Computed values

With PET-MAD-S 1.6 (machine-learned potential), we obtain for WMo2 (space group P-3m1) (+1% biaxial strain in the (0001) plane) (remark: without LO-TO splitting) a highest zone-center phonon of 193 cm⁻¹.

Calculations on KBiTe2 (space group R-3m) (+0.8% biaxial strain in the (0001) plane) with GGA-PBE (remark: without LO-TO splitting) yield a highest zone-center phonon of 121 cm⁻¹.

Calculations on ordered Sn0.5Ge0.5O2 (space group I4_1/a) with GGA-PBEsol (remark: without LO-TO splitting) yield a highest zone-center phonon of 766 cm⁻¹.

Calculations on ordered W0.5Mo0.5O3 (space group P4/nmm) with GGA-PBEsol (remark: without LO-TO splitting) yield a highest zone-center phonon of 1044 cm⁻¹.